Computed values

Calculations on PtPdSe4 (P2_1/c) (under uniaxial strain of -1% in the [001] direction) with rev-vdW-DF2 yield a theoretical band gap of 0.22 eV. Calculations on a sheet of NiO2 (+3% biaxial strain in its plane) with PBEsol yield an energy relative to the unstrained cell of 22.07 meV/atom and a mean in-plane stress, positive in tension of 5.069 N/m. With PBEsol, we obtain for a two-dimensional crystal of HfSSe (uniaxial strain of +3.2% parallel to the shortest primitive vector) (remark: doubtful) a mean electron mass of 0.36 electron masses. With PBE+D3(BJ), we obtain for NbMo2ReS8 (P-6m2) ((0001)-plane biaxial strain: -1%) a theoretical band gap of 0.00 eV. Calculations on Al3B5N8 (Cm) (+2% uniaxial strain along [100]) with r2SCAN yield a lattice constant a of 9.868 Å, a lattice constant b of 5.489 Å, a lattice constant c of 4.827 Å, a density of 3.362 g/cm³, a mean distance to the nearest neighbour of 1.643 Å and a shortest distance from B to its first shell of neighbours of 1.567 Å. Calculations on GeSi3 (P3m1) (on the lattice of SnSi3) with r2SCAN yield a lowest optical phonon at the zone centre (negative if imaginary) of 74.27 cm⁻¹. With PBE, we obtain for rock-salt CsBr (Fm-3m) (under 1 GPa) a volume of 46.7 Å³ per atom. With PBE+D3(BJ), we obtain for W2Hf2S7Se (Pm) (using the W2Mo2S7Se cell parameters) a theoretical band gap of 0.00 eV.